## rock-salt strontium monosulfide (001) surface in Fm3̄m, no. 225, 12.0 Å film
r²SCAN results
remark: doubtful: it includes the strain energy of another functional's geometry
surface energy per unit area: 0.4 J/m^2

## GeSi3C4 in P3m1, N substituting for C (site 1 of 4), 1 in 16
GGA-PBEsol results
a-axis lattice constant: 3.122 Å
c-axis length: 10.18 Å
average bond length at the dopant site (4 nearest neighbors): 1.932 Å
ΔV_atom/V_atom: -0.482 %